DFT results

crystal & symmetry & expt. & method & result \\
\hline
ScYAl2O6 & P-3m1 & - & PBEsol0 & calculated band gap 6.14 eV \\
zinc-blende ZnSe & F-43m & band gap = 2.7 eV (bulk) & PBEsol & calculated minimum direct band gap 1.239 eV \\